Calculated properties

Within G0W0@r²SCAN (with r²SCAN's spin-orbit coupling added), BaIn2Te2Se2 (space group F222) is found to have a calculated least direct gap by G0W0 with spin-orbit coupling of 2.85 eV and a calculated excess of the least direct gap over the band gap by G0W0 with spin-orbit coupling of 0.32 eV.
perovskite lanthanum indium oxide was studied in G0W0@r²SCAN (with r²SCAN's spin-orbit coupling added), where its calculated least direct gap by G0W0 with spin-orbit coupling equals 4.70 eV and its calculated excess of the least direct gap over the band gap by G0W0 with spin-orbit coupling equals 0.00 eV.
Within G0W0@r²SCAN (with r²SCAN's spin-orbit coupling added), Ag2ZnSiSe4 (space group I-4) is found to have a calculated least direct gap by G0W0 with spin-orbit coupling of 2.08 eV and a calculated excess of the least direct gap over the band gap by G0W0 with spin-orbit coupling of 0.00 eV.
Ti2In2O7 (space group Fd-3m) was studied in G0W0@r²SCAN (with r²SCAN's spin-orbit coupling added), where its calculated least direct gap by G0W0 with spin-orbit coupling equals 2.25 eV and its calculated excess of the least direct gap over the band gap by G0W0 with spin-orbit coupling equals 0.20 eV.
Ga4TeSe3 (space group P63mc) was studied in G0W0@r²SCAN (with r²SCAN's spin-orbit coupling added), where its calculated least direct gap by G0W0 with spin-orbit coupling equals 1.52 eV and its calculated excess of the least direct gap over the band gap by G0W0 with spin-orbit coupling equals 0.00 eV.
Within G0W0@r²SCAN, TiMgN2 (space group R-3m) is found to have a calculated least direct gap by G0W0 with spin-orbit coupling of 2.51 eV and a calculated excess of the least direct gap over the band gap by G0W0 with spin-orbit coupling of 1.18 eV.
Within G0W0@r²SCAN (with r²SCAN's spin-orbit coupling added), beryllium telluride (BeTe) (space group F-43m) is found to have a calculated least direct gap by G0W0 with spin-orbit coupling of 4.74 eV and a calculated excess of the least direct gap over the band gap by G0W0 with spin-orbit coupling of 1.80 eV.
Within G0W0@r²SCAN (with r²SCAN's spin-orbit coupling added), Mg3Nb6O11 (space group P-3m1) is found to have a calculated least direct gap by G0W0 with spin-orbit coupling of 1.65 eV and a calculated excess of the least direct gap over the band gap by G0W0 with spin-orbit coupling of 0.48 eV.
CaBaSi (space group Pnma) was studied in G0W0@r²SCAN (with r²SCAN's spin-orbit coupling added), where its calculated least direct gap by G0W0 with spin-orbit coupling equals 0.73 eV and its calculated excess of the least direct gap over the band gap by G0W0 with spin-orbit coupling equals 0.00 eV.
In3AsO7 (space group C2221) was studied in G0W0@r²SCAN (with r²SCAN's spin-orbit coupling added), where its calculated least direct gap by G0W0 with spin-orbit coupling equals 3.08 eV and its calculated excess of the least direct gap over the band gap by G0W0 with spin-orbit coupling equals 0.27 eV.
Within G0W0@r²SCAN (with r²SCAN's spin-orbit coupling added), SnCaSr (space group Pnma) is found to have a calculated least direct gap by G0W0 with spin-orbit coupling of 0.80 eV and a calculated excess of the least direct gap over the band gap by G0W0 with spin-orbit coupling of 0.00 eV.
α-silver antimony disulfide (space group C2/c) was studied in G0W0@r²SCAN (with r²SCAN's spin-orbit coupling added), where its calculated least direct gap by G0W0 with spin-orbit coupling equals 2.13 eV and its calculated excess of the least direct gap over the band gap by G0W0 with spin-orbit coupling equals 0.13 eV.
Be2Si2AsP3 (space group C2) was studied in G0W0@r²SCAN (with r²SCAN's spin-orbit coupling added), where its calculated least direct gap by G0W0 with spin-orbit coupling equals 2.02 eV and its calculated excess of the least direct gap over the band gap by G0W0 with spin-orbit coupling equals 0.11 eV.
Within G0W0@r²SCAN, lithium calcium orthosilicate (Li2CaSiO4) (space group I-42m) is found to have a calculated least direct gap by G0W0 with spin-orbit coupling of 9.10 eV and a calculated excess of the least direct gap over the band gap by G0W0 with spin-orbit coupling of 0.48 eV.
Within G0W0@r²SCAN (with r²SCAN's spin-orbit coupling added), Bi2Sr4O (space group I4mm) is found to have a calculated least direct gap by G0W0 with spin-orbit coupling of 1.52 eV and a calculated excess of the least direct gap over the band gap by G0W0 with spin-orbit coupling of 0.10 eV.
Nb2Ba2O7 (space group C2/m) was studied in G0W0@r²SCAN (with r²SCAN's spin-orbit coupling added), where its calculated least direct gap by G0W0 with spin-orbit coupling equals 6.40 eV and its calculated excess of the least direct gap over the band gap by G0W0 with spin-orbit coupling equals 0.00 eV.
Within G0W0@r²SCAN (with r²SCAN's spin-orbit coupling added), Ta3ZrLaO11 (space group C2) is found to have a calculated least direct gap by G0W0 with spin-orbit coupling of 5.41 eV and a calculated excess of the least direct gap over the band gap by G0W0 with spin-orbit coupling of 0.13 eV.
Within G0W0@r²SCAN (with r²SCAN's spin-orbit coupling added), eulytite (bismuth orthosilicate) is found to have a calculated least direct gap by G0W0 with spin-orbit coupling of 5.62 eV and a calculated excess of the least direct gap over the band gap by G0W0 with spin-orbit coupling of 0.07 eV.
silicon(IV) sulfide (SiS2) (space group P21/c) was studied in G0W0@r²SCAN, where its calculated least direct gap by G0W0 with spin-orbit coupling equals 5.10 eV and its calculated excess of the least direct gap over the band gap by G0W0 with spin-orbit coupling equals 0.22 eV.
Ti3SnO8 (space group Immm) was studied in G0W0@r²SCAN (with r²SCAN's spin-orbit coupling added), where its calculated least direct gap by G0W0 with spin-orbit coupling equals 3.46 eV and its calculated excess of the least direct gap over the band gap by G0W0 with spin-orbit coupling equals 0.00 eV.
In2SrTe2Se2 (space group Cccm) was studied in G0W0@r²SCAN (with r²SCAN's spin-orbit coupling added), where its calculated least direct gap by G0W0 with spin-orbit coupling equals 2.88 eV and its calculated excess of the least direct gap over the band gap by G0W0 with spin-orbit coupling equals 0.42 eV.
Within G0W0@r²SCAN (with r²SCAN's spin-orbit coupling added), Bi5Sr8Br (space group I-4) is found to have a calculated least direct gap by G0W0 with spin-orbit coupling of 0.81 eV and a calculated excess of the least direct gap over the band gap by G0W0 with spin-orbit coupling of 0.00 eV.
tetraindium tritelluride (In4Te3) (space group Pnnm) was studied in G0W0@r²SCAN (with r²SCAN's spin-orbit coupling added), where its calculated least direct gap by G0W0 with spin-orbit coupling equals 0.55 eV and its calculated excess of the least direct gap over the band gap by G0W0 with spin-orbit coupling equals 0.00 eV.
Within G0W0@r²SCAN (with r²SCAN's spin-orbit coupling added), Pb2MoO5 (space group C2/m) is found to have a calculated least direct gap by G0W0 with spin-orbit coupling of 4.65 eV and a calculated excess of the least direct gap over the band gap by G0W0 with spin-orbit coupling of 0.29 eV.
Within G0W0@r²SCAN (with r²SCAN's spin-orbit coupling added), GaKGeS4 (space group P21) is found to have a calculated least direct gap by G0W0 with spin-orbit coupling of 4.54 eV and a calculated excess of the least direct gap over the band gap by G0W0 with spin-orbit coupling of 0.00 eV.
Within G0W0@r²SCAN (with r²SCAN's spin-orbit coupling added), pyroxene-type GaBiO3 is found to have a calculated least direct gap by G0W0 with spin-orbit coupling of 3.40 eV and a calculated excess of the least direct gap over the band gap by G0W0 with spin-orbit coupling of 0.11 eV.
Within G0W0@r²SCAN, O3-ScNaO2 is found to have a calculated least direct gap by G0W0 with spin-orbit coupling of 7.61 eV and a calculated excess of the least direct gap over the band gap by G0W0 with spin-orbit coupling of 0.70 eV.
Al2MgGeN4 (space group I-42m) was studied in G0W0@r²SCAN (with r²SCAN's spin-orbit coupling added), where its calculated least direct gap by G0W0 with spin-orbit coupling equals 5.37 eV and its calculated excess of the least direct gap over the band gap by G0W0 with spin-orbit coupling equals 0.00 eV.
Within G0W0@r²SCAN (with r²SCAN's spin-orbit coupling added), olivine dilithium tetrachlorozincate is found to have a calculated least direct gap by G0W0 with spin-orbit coupling of 7.85 eV and a calculated excess of the least direct gap over the band gap by G0W0 with spin-orbit coupling of 0.00 eV.
In2TeO6 (space group P321) was studied in G0W0@r²SCAN (with r²SCAN's spin-orbit coupling added), where its calculated least direct gap by G0W0 with spin-orbit coupling equals 3.61 eV and its calculated excess of the least direct gap over the band gap by G0W0 with spin-orbit coupling equals 0.00 eV.
Within G0W0@r²SCAN (with r²SCAN's spin-orbit coupling added), Mg2Te3O8 (space group C2/c) is found to have a calculated least direct gap by G0W0 with spin-orbit coupling of 5.70 eV and a calculated excess of the least direct gap over the band gap by G0W0 with spin-orbit coupling of 0.10 eV.
V2O5 (space group C2/m) was studied in G0W0@r²SCAN, where its calculated least direct gap by G0W0 with spin-orbit coupling equals 3.29 eV and its calculated excess of the least direct gap over the band gap by G0W0 with spin-orbit coupling equals 0.14 eV.